compound, symmetry, method, remark, result
CuRu2(P2O7)2, P-1, r²SCAN, -, axial strain εa (%) at a volume strain of 1% 0.36; percentage b-axis strain at 1% volumetric strain 0.05; percentage change in lattice constant c for a volume change of 1% 0.42
Sr3In2P4, Pnnm, r2SCAN+rVV10, -, axial strain εa (%) at a volume strain of 1% 0.66; percentage b-axis strain at 1% volumetric strain 0.18; percentage change in lattice constant c for a volume change of 1% 0.16
palladium(II) metaarsenate, P-31m, r²SCAN, -, axial strain εa (%) at a volume strain of 1% 0.18; percentage change in lattice constant c for a volume change of 1% 0.63
CaPt3P, P4/nmm, r²SCAN, -, axial strain εa (%) at a volume strain of 1% 0.40; percentage change in lattice constant c for a volume change of 1% 0.20
paratellurite (tellurium(IV) oxide), -, r²SCAN, -, axial strain εa (%) at a volume strain of 1% 0.34; percentage change in lattice constant c for a volume change of 1% 0.31
manganese thiophosphate, C2/m, r2SCAN+rVV10, -, axial strain εa (%) at a volume strain of 1% 0.16; percentage b-axis strain at 1% volumetric strain 0.15; percentage change in lattice constant c for a volume change of 1% 0.64
PdSeO4, C2/c, r²SCAN, -, axial strain εa (%) at a volume strain of 1% -0.40; percentage b-axis strain at 1% volumetric strain 1.70; percentage change in lattice constant c for a volume change of 1% -0.23
BaCuSb, P63/mmc, r2SCAN+rVV10, -, axial strain εa (%) at a volume strain of 1% 0.27; percentage change in lattice constant c for a volume change of 1% 0.46
BaW2O6, C2/m, r2SCAN+U, -, axial strain εa (%) at a volume strain of 1% 0.25; percentage b-axis strain at 1% volumetric strain 0.09; percentage change in lattice constant c for a volume change of 1% 0.65
CrVO4-type titanium(III) orthophosphate, -, r2SCAN+U, -, axial strain εa (%) at a volume strain of 1% 0.01; percentage b-axis strain at 1% volumetric strain 0.40; percentage change in lattice constant c for a volume change of 1% 0.59
Ag2Al2TeSe3, C2, r2SCAN+rVV10, -, axial strain εa (%) at a volume strain of 1% 0.41; percentage b-axis strain at 1% volumetric strain 0.33; percentage change in lattice constant c for a volume change of 1% 0.24
Ti4GeC3, P63/mmc, r²SCAN, -, axial strain εa (%) at a volume strain of 1% 0.32; percentage change in lattice constant c for a volume change of 1% 0.36
magnesium diselenite, Pbcn, r²SCAN, -, axial strain εa (%) at a volume strain of 1% 0.25; percentage b-axis strain at 1% volumetric strain 0.25; percentage change in lattice constant c for a volume change of 1% 0.50
Ba4InSbO8, Cmmm, r²SCAN, -, axial strain εa (%) at a volume strain of 1% 0.36; percentage b-axis strain at 1% volumetric strain 0.27; percentage change in lattice constant c for a volume change of 1% 0.36
TaRhP, Pnma, r²SCAN, "In frozen waves, with the same functional and other k-points, the mode nearest to the one at 48 cm⁻¹ lies at 58, so that frequency is doubtful", axial strain εa (%) at a volume strain of 1% 0.45; percentage b-axis strain at 1% volumetric strain 0.28; percentage change in lattice constant c for a volume change of 1% 0.28
Hf2Ni, I4/mcm, r²SCAN, -, axial strain εa (%) at a volume strain of 1% 0.26; percentage change in lattice constant c for a volume change of 1% 0.48
TaWO5, C2/c, r2SCAN+U, -, axial strain εa (%) at a volume strain of 1% 0.36; percentage b-axis strain at 1% volumetric strain 0.19; percentage change in lattice constant c for a volume change of 1% 0.57
CsErZnSe3, Cmcm, r2SCAN+rVV10, -, axial strain εa (%) at a volume strain of 1% 0.23; percentage b-axis strain at 1% volumetric strain 0.56; percentage change in lattice constant c for a volume change of 1% 0.21
bismuth tungsten oxide, Aea2, r²SCAN, -, axial strain εa (%) at a volume strain of 1% 0.19; percentage b-axis strain at 1% volumetric strain 0.45; percentage change in lattice constant c for a volume change of 1% 0.36
Mg3In2Se6, R3, r2SCAN+rVV10, -, axial strain εa (%) at a volume strain of 1% 0.36; percentage change in lattice constant c for a volume change of 1% 0.28
NdRh4B4, P42/nmc, r²SCAN, -, axial strain εa (%) at a volume strain of 1% 0.32; percentage change in lattice constant c for a volume change of 1% 0.36
HgCd3Te4, P-4m2, r2SCAN+rVV10, -, axial strain εa (%) at a volume strain of 1% 0.33; percentage change in lattice constant c for a volume change of 1% 0.33
AgCdGaTe3, Cm, r2SCAN+rVV10, -, axial strain εa (%) at a volume strain of 1% 0.31; percentage b-axis strain at 1% volumetric strain 0.39; percentage change in lattice constant c for a volume change of 1% 0.28
orthorhombic lanthanum gallium oxide, Pnma, r²SCAN, -, axial strain εa (%) at a volume strain of 1% 0.39; percentage b-axis strain at 1% volumetric strain 0.38; percentage change in lattice constant c for a volume change of 1% 0.23